Simulation summary

formula  symmetry  system  functional  remark  result
fluorinated monoclinic HfO2(-111), with 18.3 F per nm²  -  surface Hf atom (bonded to 3 O and 4 F, and to O of the adsorbate; 2.1 Å below the adsorbate-free surface's top heavy atom) beside intact adsorbed H2O2, coverage 0.76 per nm²  HSE06 ΔSCF on r²SCAN+rVV10 geometries  its lab check passed, but had no case like this; the surface is metastable, as it has a lower form; a bond of the surface opens; less sure for a transition metal in a compound  Hf 4f7/2 relative binding energy (substrate line set to zero) 1.03 eV
Al3InAs4  #215  C interstitial, chemically ordered alloy  HSE06 hybrid DFT  a lower state may be missing; this method missed its lab check  highest thermodynamically stable charge state 1 e